Simulation summary

When thermal atomic layer deposition of Ti5Si3 from TiF4 followed by SiH2I2 on the mixed Si/Ti-terminated Ti5Si3(0001) surface (doses: 10 Pa for 2 s then 100 Pa for 10 s, with 5 s purges) is calculated with a mean-field microkinetic model on optB88-vdW//rev-vdW-DF2 (worse than guessing on published processes) (remark: this model missed its lab check; some by-products' volatility is assumed; etching; that may be false, as this functional puts deposition too far uphill; etching may be this functional's error), the net GPC (Si, 300 °C) is -1.7 atoms/nm² and the net GPC (Ti, 300 °C) is -2.8 atoms/nm².
When the ABC-type Ti(C6H6)2/SiHCl3/H2 thermal ALD process for TiSi on Si-terminated TiSi(210) (axes b < c < a) (doses: 10 Pa for 2 s then 100 Pa for 10 s then 100 Pa for 10 s, with 5 s purges) is calculated with a mean-field microkinetic model on r2SCAN+rVV10//rev-vdW-DF2 (worse than guessing on published processes) (remark: this model missed its lab check; the model has no sink for the precursor's carbon, so any that stays limits growth; some by-products' volatility is assumed; self-limited growth, with solid TiC favoured), the net GPC (Si, 400 °C) is 0.49 atoms/nm² and the net GPC (Ti, 400 °C) is 0.51 atoms/nm².